Si-O acid hydrolysis step in wet etching of Sn silicate with aqueous H<sub>3</sub>O⁺ (cluster model Si(OH)<sub>3</sub>-OSn(OH)<sub>3</sub>), 3 further explicit waters, etchant at 1 mol/L, associative path by PBE0-D3(BJ)/SMD//B3LYP-D4 (remark: this method missed its lab check; includes the metal's uptake of water; the metal may hold too few waters; forms with a further bridge, which can be much lower, were left out) -> G<sub>rel</sub> of the reactant complex (RC) at 25 °C, with the infinitely separated reactants set to zero -34.2 kJ/mol, Gibbs free energy of the first transition state (Si-O bond formation) relative to the separated reactants at 25 °C 29.8 kJ/mol, relative Gibbs energy of intermediate 1 (adduct, 25 °C, separated reactants = 0) 27.9 kJ/mol, ΔG‡(TS2, H transfer) measured from the separated reactants at 25 °C 27.1 kJ/mol, ΔG(separated reactants → adduct Int2) at 25 °C 15.3 kJ/mol, free energy at 25 °C of the third activated complex (cleavage of the Si-O bond) with the separated reactants taken as zero 23.8 kJ/mol
HF-induced splitting of Si(NH<sub>2</sub>)<sub>3</sub>-NHCH<sub>3</sub> (SiCN model cluster) at its Si–N bond with H<sub>3</sub>O⁺ as co-reactant under aqueous conditions, 3 further explicit waters, etchant at 1 mol/L, its parts already together, associative path by ωB97M-V/SMD//B3LYP-D4 (remark: this method missed its lab check) -> G<sub>rel</sub> of the reactant complex (RC) at 25 °C, with the infinitely separated reactants set to zero -55.4 kJ/mol, Gibbs free energy of the first transition state (Si-O bond formation) relative to the separated reactants at 25 °C -42.4 kJ/mol, relative Gibbs energy of intermediate 1 (adduct, 25 °C, separated reactants = 0) -84.4 kJ/mol, Gibbs free energy of TS2 (3 H transfers) relative to the separated reactants at 25 °C -69.4 kJ/mol, ΔG(separated reactants → adduct Int2) at 25 °C -107.0 kJ/mol, ΔG‡ of TS3 (step with 2 H transfers) with respect to the separated reactants at 25 °C -92.7 kJ/mol
breaking of the In-O bond in a cluster model of In<sub>2</sub>O<sub>3</sub>, In(OH)F(H<sub>2</sub>O)-OIn(OH)<sub>2</sub>(H<sub>2</sub>O), on reaction with HF in the aqueous phase, 3 further explicit waters, etchant at 1 mol/L, a path on which the metal first binds the new group by ωB97M-V/SMD//B3LYP-D4 (remark: this method missed its lab check; includes the metal's uptake of water; the metal may hold too few waters; forms with a further bridge, which can be much lower, were left out) -> G<sub>rel</sub> of the reactant complex (RC) at 25 °C, with the infinitely separated reactants set to zero -61.9 kJ/mol, Gibbs free energy of the first transition state (In-F bond formation) relative to the separated reactants at 25 °C -43.0 kJ/mol, Gibbs free energy of the intermediate (bond intact, new non-water ligand on the metal) relative to the separated reactants at 25 °C -95.3 kJ/mol, G(TS2) − G(separated reactants) for the In–O bond-breaking step at 25 °C -50.1 kJ/mol, relative Gibbs energy of the post-reaction complex (25 °C, separated reactants as zero) -54.3 kJ/mol
aqueous cleavage of the Si-O bond of Si(CH(CH3)2)(OH)2-OSiH3 (a cluster model of a low-k film or a silane's monolayer) by HF with H3O⁺, 3 further explicit waters, etchant at 1 mol/L, its parts already together, associative path by ωB97M-V/C-PCM//B3LYP-D4 (remark: this method missed its lab check) -> G<sub>rel</sub> of the reactant complex (RC) at 25 °C, with the infinitely separated reactants set to zero 34.2 kJ/mol, Gibbs activation energy ΔG‡ of TS1 measured from the separate reactants (2 H transfers with formation of the Si-F bond, 25 °C) 68.3 kJ/mol, relative Gibbs energy of intermediate 1 (adduct, 25 °C, separated reactants = 0) 26.0 kJ/mol, ΔG‡(TS2, H transfer) measured from the separated reactants at 25 °C 49.1 kJ/mol, ΔG(separated reactants → adduct Int2) at 25 °C 45.2 kJ/mol, Gibbs free energy of TS3 (H transfer) relative to the separated reactants at 25 °C 46.9 kJ/mol
the aqueous cleavage of the Ge-Sn bond of GeH3-SnH3 (a cluster model of GeSn) by HF2⁻, 3 further explicit waters, etchant at 1 mol/L, direct path with no adduct by r2SCAN-D4/SMD//B3LYP-D4 (remark: this method missed its lab check) -> G<sub>rel</sub> of the reactant complex (RC) at 25 °C, with the infinitely separated reactants set to zero 28.7 kJ/mol, Gibbs energy of the first intermediate relative to the separated reactants (with the bond broken and a new group on the center, 25 °C) 95.4 kJ/mol, G(INT2) − G(separated reactants) at 25 °C (bond broken, new group on the center) 104.3 kJ/mol, Gibbs free energy of TS3 (H transfer) relative to the separated reactants at 25 °C 117.0 kJ/mol, relative Gibbs energy of the post-reaction complex (25 °C, separated reactants as zero) 47.3 kJ/mol
Zr-O bond-breaking reaction in wet etching of Zr silicate by aqueous HF (cluster model Zr(OH)<sub>3</sub>-OSi(OH)<sub>3</sub>), 3 further explicit waters, etchant at 1 mol/L, a path on which the metal first binds the new group by ωB97M-V/C-PCM//B3LYP-D4 (remark: this method missed its lab check; includes the metal's uptake of water; the metal may hold too few waters; forms with a further bridge, which can be much lower, were left out) -> G<sub>rel</sub> of the reactant complex (RC) at 25 °C, with the infinitely separated reactants set to zero -61.9 kJ/mol, Gibbs free energy of the first transition state (Zr-F bond formation) relative to the separated reactants at 25 °C -31.6 kJ/mol, G<sub>rel</sub> of the 1st intermediate (intact bond, new metal-bound group other than H2O, T = 25 °C, referenced to separated reactants) -111.7 kJ/mol, Gibbs free energy of TS2 (2 H transfers) relative to the separated reactants at 25 °C -52.5 kJ/mol, free energy of intermediate 2, with the bond unbroken and a new non-aqua ligand on the metal centre, relative to the isolated reactants at 25 °C -62.0 kJ/mol, free energy at 25 °C of the third activated complex (cleavage of the Zr-O bond) with the separated reactants taken as zero -36.8 kJ/mol
aqueous oxidation of the Si-H bond of Si(OSiH3)(SiH3)(OH)-H (a cluster model of silicon with oxygen) by H2O2, 3 further explicit waters, etchant at 1 mol/L, multistep oxidation by LC-ωPBE-D3(BJ)/SMD//B3LYP-D4 (remark: this method missed its lab check) -> G<sub>rel</sub> of the reactant complex (RC) at 25 °C, with the infinitely separated reactants set to zero 26.9 kJ/mol, ΔG(INT) vs. separated reactants (adduct, 25 °C) 65.2 kJ/mol, ΔG(TS2) vs. separated reactants (O–H formation, Si–H and O–O scission, H transfer, 25 °C) 136.7 kJ/mol, relative Gibbs energy of the post-reaction complex (25 °C, separated reactants as zero) -434.6 kJ/mol
aqueous-phase OH⁻ attack cleaving the Hf–N linkage of the Hf(OH)<sub>3</sub>-NH<sub>2</sub> cluster representing an oxidized hafnium nitride surface, 3 further explicit waters, etchant at 1 mol/L, hydrolysis by ωB97M-V/SMD//B3LYP-D4 (remark: this method missed its lab check; includes the metal's uptake of water; the metal may hold too few waters) -> G<sub>rel</sub> of the reactant complex (RC) at 25 °C, with the infinitely separated reactants set to zero -159.9 kJ/mol, Gibbs energy of activation Δ‡G from separated reactants (hafnium–nitrogen bond cleavage, T = 25 °C) -112.9 kJ/mol, relative Gibbs energy of the post-reaction complex (25 °C, separated reactants as zero) -145.4 kJ/mol
aqueous cleavage of the Si-Si bond of SiH2(OH)-SiH2BH3⁻ (a cluster model of boron-doped silicon) by OH⁻, 3 further explicit waters, etchant at 1 mol/L, associative path by DLPNO-CCSD(T)/CBS//B3LYP-D4 plus ωB97M-V/SMD solvation (remark: this method missed its lab check; continuum solvation is poor at so high a charge) -> G<sub>rel</sub> of the reactant complex (RC) at 25 °C, with the infinitely separated reactants set to zero 2.9 kJ/mol, ΔG‡(TS1) vs. separated reactants (Si–O formation + H transfer, 25 °C) 56.8 kJ/mol, relative Gibbs energy of intermediate 1 (adduct, 25 °C, separated reactants = 0) 38.6 kJ/mol, free energy of the second transition state (Si–Si bond breaking) with respect to the isolated reactants at 25 °C 95.9 kJ/mol, G(INT2) − G(separated reactants) at 25 °C (bond broken, new group on the center) 66.5 kJ/mol, Gibbs free energy of TS3 (H transfer) relative to the separated reactants at 25 °C 68.8 kJ/mol
the aqueous cleavage of the Ti-O bond of Ti(OH)3-OSi(OH)3 (a cluster model of a silicate of Ti) by F⁻, 3 further explicit waters, etchant at 1 mol/L, a path on which the metal first binds the new group by ωB97M-V/SMD//B3LYP-D4 (remark: this method missed its lab check; includes the metal's uptake of water; the metal may hold too few waters; forms with a further bridge, which can be much lower, were left out) -> G<sub>rel</sub> of the reactant complex (RC) at 25 °C, with the infinitely separated reactants set to zero -0.7 kJ/mol, Gibbs free energy of the first transition state (Ti-F bond formation) relative to the separated reactants at 25 °C 12.8 kJ/mol, G<sub>rel</sub> of the 1st intermediate (intact bond, new metal-bound group other than H2O, T = 25 °C, referenced to separated reactants) -25.3 kJ/mol, Gibbs free energy of TS2 (2 H transfers) relative to the separated reactants at 25 °C 20.7 kJ/mol, free energy of intermediate 2, with the bond unbroken and a new non-aqua ligand on the metal centre, relative to the isolated reactants at 25 °C 3.1 kJ/mol, free energy at 25 °C of the third activated complex (cleavage of the Ti-O bond) with the separated reactants taken as zero 9.4 kJ/mol
aqueous cleavage of the P-O bond of [PH(O)2-OCH2CH3]⁻ by OH⁻, 3 further explicit waters, etchant at 1 mol/L, associative path by LC-ωPBE-D3(BJ)/SMD//B3LYP-D4 (remark: this method missed its lab check; continuum solvation is poor at so high a charge) -> G<sub>rel</sub> of the reactant complex (RC) at 25 °C, with the infinitely separated reactants set to zero 32.6 kJ/mol, ΔG(INT) vs. separated reactants (adduct, 25 °C) 125.5 kJ/mol, relative Gibbs energy of the post-reaction complex (25 °C, separated reactants as zero) -17.2 kJ/mol
Si–O bond-breaking reaction of H<sub>3</sub>PO<sub>4</sub> with the gallium silicate cluster Si(OH)<sub>3</sub>-OGa(OH)<sub>2</sub>(H<sub>2</sub>O) in water, 3 further explicit waters, etchant at 1 mol/L, associative path by r2SCAN-D4/SMD//B3LYP-D4 (remark: this method missed its lab check; includes the metal's uptake of water; the metal may hold too few waters; forms with a further bridge, which can be much lower, were left out) -> G<sub>rel</sub> of the reactant complex (RC) at 25 °C, with the infinitely separated reactants set to zero -31.3 kJ/mol, Gibbs activation energy ΔG‡ of TS1 measured from the separate reactants (2 H transfers with formation of the Si-O bond, 25 °C) 23.6 kJ/mol, ΔG(INT) vs. separated reactants (adduct, 25 °C) 19.3 kJ/mol, relative Gibbs energy of the post-reaction complex (25 °C, separated reactants as zero) -18.3 kJ/mol
aqueous cleavage of the Ge-Si bond of Ge(OSiH3)3-SiH3 (a cluster model of SiGe under its native oxide) by HF, 3 further explicit waters, etchant at 1 mol/L, direct path with no adduct by ωB97M-V/SMD//B3LYP-D4 (remark: this method missed its lab check) -> G<sub>rel</sub> of the reactant complex (RC) at 25 °C, with the infinitely separated reactants set to zero 26.8 kJ/mol, free energy of activation for Ge–F bond formation with Ge–Si bond cleavage and 4 hydrogen transfers at 25 °C, measured from the isolated reactants 196.2 kJ/mol, relative Gibbs energy of the post-reaction complex (25 °C, separated reactants as zero) 1.3 kJ/mol
aqueous cleavage of the Si-O bond of Si(C2H5)(OH)2-OSiH3 (a cluster model of a low-k film or a silane's monolayer) by F⁻, 3 further explicit waters, etchant at 1 mol/L, associative path by ωB97M-V/SMD//B3LYP-D4 (remark: this method missed its lab check) -> G<sub>rel</sub> of the reactant complex (RC) at 25 °C, with the infinitely separated reactants set to zero 23.7 kJ/mol, Gibbs free energy of the first transition state (Si-F bond formation) relative to the separated reactants at 25 °C 58.7 kJ/mol, ΔG(INT) vs. separated reactants (adduct, 25 °C) 45.4 kJ/mol, G(TS2) − G(separated reactants) for the Si–O bond-breaking step at 25 °C 67.7 kJ/mol, relative Gibbs energy of the post-reaction complex (25 °C, separated reactants as zero) 37.2 kJ/mol
the aqueous cleavage of the Si-O bond of SiF3-OSi(OSiH3)3 (a cluster model of SiO2) by HF, 3 further explicit waters, etchant at 1 mol/L, associative path by ωB97M-V/SMD//B3LYP-D4 (remark: this method missed its lab check) -> G<sub>rel</sub> of the reactant complex (RC) at 25 °C, with the infinitely separated reactants set to zero 27.7 kJ/mol, ΔG‡(TS1) vs. separated reactants (Si–F formation + H transfer, 25 °C) 30.4 kJ/mol, relative Gibbs energy of intermediate 1 (adduct, 25 °C, separated reactants = 0) -8.9 kJ/mol, free energy of the second transition state (formation of the Si–O bond) relative to the isolated reactants at 25 °C 10.1 kJ/mol, ΔG(separated reactants → adduct Int2) at 25 °C 0.8 kJ/mol, relative Gibbs energy of intermediate 3 (adduct, 25 °C, separated reactants = 0) -6.8 kJ/mol
breaking of the Si-O bond in a cluster model of SiO<sub>2</sub>, Si(OH)<sub>2</sub>F-OSi(OH)<sub>3</sub>, on reaction with HCl in the aqueous phase, 3 further explicit waters, etchant at 1 mol/L, its parts already together, associative path by PBE0-D3(BJ)/SMD//B3LYP-D4 (remark: this method missed its lab check) -> G<sub>rel</sub> of the reactant complex (RC) at 25 °C, with the infinitely separated reactants set to zero -6.7 kJ/mol, ΔG(INT) vs. separated reactants (adduct, 25 °C) 75.3 kJ/mol, G(TS2) − G(separated reactants) for the Si–O bond-breaking step at 25 °C 84.9 kJ/mol, relative Gibbs energy of the post-reaction complex (25 °C, separated reactants as zero) 55.7 kJ/mol
the aqueous oxidation of the In-P bond of InCl2(H2O)-PH2 (a cluster model of InP) by Br2, 3 further explicit waters, etchant at 1 mol/L, multistep oxidation by ωB97M-V/SMD//B3LYP-D4 (remark: this method missed its lab check; includes the metal's uptake of water; the metal may hold too few waters) -> G<sub>rel</sub> of the reactant complex (RC) at 25 °C, with the infinitely separated reactants set to zero 17.0 kJ/mol, Gibbs energy of the intermediate relative to the separated reactants (with the bond whole and no new group other than water on the metal after the oxidant has split, 25 °C) -161.2 kJ/mol, relative Gibbs energy of the post-reaction complex (25 °C, separated reactants as zero) -226.8 kJ/mol
aqueous cleavage of the Hf-O bond of Hf(OH)3-OY(OH)2(H2O) (a cluster model of doped or mixed HfO2) by F⁻, 3 further explicit waters, etchant at 1 mol/L, a path on which the metal first binds the new group by PBE0-D3(BJ)/SMD//B3LYP-D4 (remark: this method missed its lab check; includes the metal's uptake of water; the metal may hold too few waters; forms with a further bridge, which can be much lower, were left out) -> G<sub>rel</sub> of the reactant complex (RC) at 25 °C, with the infinitely separated reactants set to zero -47.7 kJ/mol, Gibbs free energy of the first transition state (Hf-F bond formation) relative to the separated reactants at 25 °C -20.5 kJ/mol, Gibbs free energy of the intermediate (bond intact, new non-water ligand on the metal) relative to the separated reactants at 25 °C -84.2 kJ/mol, G(TS2) − G(separated reactants) for the Hf–O bond-breaking step at 25 °C -33.6 kJ/mol, relative Gibbs energy of the post-reaction complex (25 °C, separated reactants as zero) -47.8 kJ/mol
In–O bond cleavage in InF<sub>2</sub>(H<sub>2</sub>O)-OIn(OH)<sub>2</sub>(H<sub>2</sub>O) (a cluster model of In<sub>2</sub>O<sub>3</sub>) by HF<sub>2</sub>⁻ in aqueous solution, 3 further explicit waters, etchant at 1 mol/L, a path on which the metal first binds the new group by ωB97M-V/SMD//B3LYP-D4 (remark: this method missed its lab check; includes the metal's uptake of water; the metal may hold too few waters; forms with a further bridge, which can be much lower, were left out) -> G<sub>rel</sub> of the reactant complex (RC) at 25 °C, with the infinitely separated reactants set to zero -60.3 kJ/mol, Gibbs free energy of the first transition state (In-F bond formation) relative to the separated reactants at 25 °C -43.9 kJ/mol, G<sub>rel</sub> of the 1st intermediate (intact bond, new metal-bound group other than H2O, T = 25 °C, referenced to separated reactants) -98.0 kJ/mol, free energy of the second transition state (formation of the In–F bond) relative to the isolated reactants at 25 °C -56.3 kJ/mol, free energy of intermediate 2, with the bond unbroken and a new non-aqua ligand on the metal centre, relative to the isolated reactants at 25 °C -102.7 kJ/mol, free energy at 25 °C of the third activated complex (cleavage of the In-O bond) with the separated reactants taken as zero -52.2 kJ/mol
breaking of the Al-N bond in a cluster model of AlN, Al(OH)<sub>2</sub>(H<sub>2</sub>O)-NHAl(OH)<sub>2</sub>(H<sub>2</sub>O), on reaction with HBr in the aqueous phase, 3 further explicit waters, etchant at 1 mol/L, its parts already together, direct path with no adduct by PBE0-D3(BJ)/SMD//B3LYP-D4 (remark: this method missed its lab check; includes the metal's uptake of water; the metal may hold too few waters; forms with a further bridge, which can be much lower, were left out) -> G<sub>rel</sub> of the reactant complex (RC) at 25 °C, with the infinitely separated reactants set to zero -32.8 kJ/mol, ΔG‡ relative to separated reactants (Al-Br forming, Al-N breaking, 25 °C) 31.6 kJ/mol, relative Gibbs energy of the post-reaction complex (25 °C, separated reactants as zero) -54.2 kJ/mol
aqueous cleavage of the Si-F bond of SiF3-F by HO2⁻ (keeping its O-O bond), 3 further explicit waters, etchant at 1 mol/L, associative path by DLPNO-CCSD(T)/CBS//B3LYP-D4 plus ωB97M-V/SMD solvation (remark: this method missed its lab check) -> G<sub>rel</sub> of the reactant complex (RC) at 25 °C, with the infinitely separated reactants set to zero 19.8 kJ/mol, relative Gibbs energy of intermediate 1 (adduct, 25 °C, separated reactants = 0) -75.2 kJ/mol, free energy of the second transition state (formation of the Si–O bond) relative to the isolated reactants at 25 °C -58.5 kJ/mol, ΔG(separated reactants → adduct Int2) at 25 °C -71.9 kJ/mol, ΔG‡ of TS3 (step with 3 H transfers) with respect to the separated reactants at 25 °C -35.7 kJ/mol, relative Gibbs energy of intermediate 3 (adduct, 25 °C, separated reactants = 0) -69.8 kJ/mol
cleavage of the Zn–O bond of the Zn(OH)(H<sub>2</sub>O)<sub>2</sub>–OZn(OH)(H<sub>2</sub>O)<sub>2</sub> cluster by HCl in aqueous solution (model of In, Ga, Zn or Sn oxide, e.g. IGZO or ITO), 3 further explicit waters, etchant at 1 mol/L, its parts already together, a path on which the metal first binds the new group by ωB97M-V/SMD//B3LYP-D4 (remark: this method missed its lab check; includes the metal's uptake of water; the metal may hold too few waters; forms with a further bridge, which can be much lower, were left out) -> G<sub>rel</sub> of the reactant complex (RC) at 25 °C, with the infinitely separated reactants set to zero -64.3 kJ/mol, G<sub>rel</sub> of the first TS (Zn-Cl forming, Zn-O breaking) at 25 °C, referenced to the free reactants -54.1 kJ/mol, Gibbs free energy of the intermediate (bond intact, new non-water ligand on the metal) relative to the separated reactants at 25 °C -90.5 kJ/mol, Gibbs energy of the second transition state relative to the separated reactants (Zn-O forms and Zn-O breaks, 25 °C) -46.0 kJ/mol, relative Gibbs energy of the post-reaction complex (25 °C, separated reactants as zero) -72.5 kJ/mol
wet-etch step in which aqueous HF cleaves the Si-H bond of SiGe (modeled as the cluster SiH(GeH<sub>3</sub>)<sub>2</sub>-H), 3 further explicit waters, etchant at 1 mol/L, associative path by LC-ωPBE-D3(BJ)/SMD//B3LYP-D4 (remark: this method missed its lab check) -> G<sub>rel</sub> of the reactant complex (RC) at 25 °C, with the infinitely separated reactants set to zero 26.9 kJ/mol, ΔG(INT) vs. separated reactants (adduct, 25 °C) 80.8 kJ/mol, Gibbs energy change from the separated reactants to transition state 2 (Si–H bond scission accompanied by hydrogen transfer) at 25 °C 88.7 kJ/mol, relative Gibbs energy of the post-reaction complex (25 °C, separated reactants as zero) -29.1 kJ/mol
aqueous cleavage of the In-O bond of In(OH)2(H2O)-OGa(OH)2(H2O) (a cluster model of an oxide of In, Ga, Zn or Sn, such as IGZO or ITO) by HF2⁻, 3 further explicit waters, etchant at 1 mol/L, a path on which the metal first binds the new group by ωB97M-V/C-PCM//B3LYP-D4 (remark: this method missed its lab check; includes the metal's uptake of water; the metal may hold too few waters; forms with a further bridge, which can be much lower, were left out) -> G<sub>rel</sub> of the reactant complex (RC) at 25 °C, with the infinitely separated reactants set to zero -77.1 kJ/mol, G<sub>rel</sub> of the first TS (In-F forming, In-O breaking) at 25 °C, referenced to the free reactants -52.8 kJ/mol, G<sub>rel</sub> of the 1st intermediate (intact bond, new metal-bound group other than H2O, T = 25 °C, referenced to separated reactants) -99.2 kJ/mol, free energy of the second transition state (formation of the In–F bond) relative to the isolated reactants at 25 °C -59.6 kJ/mol, free energy of intermediate 2, with the bond unbroken and a new non-aqua ligand on the metal centre, relative to the isolated reactants at 25 °C -107.6 kJ/mol, free energy at 25 °C of the third activated complex (cleavage of the In-O bond) with the separated reactants taken as zero -56.5 kJ/mol